1. cubic RuAl (Pm-3m, #221), mode I cleavage on (110), cleavage across an interplanar gap of 2.11 Å, exposing Ru and Al atoms on each side: DFT-r2SCAN (remark: r2SCAN probably overstates the clean faces' magnetism) maximum local magnetic moment at a rigid opening of 0.8 Å 0.32 μB, maximum local magnetic moment at a rigid opening of 1.05 Å 0.36 μB, maximum local magnetic moment at a rigid opening of 1.4 Å 0.38 μB, maximum local magnetic moment at a rigid opening of 1.9 Å 0.39 μB, maximum local magnetic moment at a rigid opening of 2.6 Å 0.39 μB, maximum local magnetic moment at a rigid opening of 3.6 Å 0.40 μB